Computed values

At the r2SCAN-L level, VO2 (Cmcm) shows a net magnetization of 0.3 μB per atom.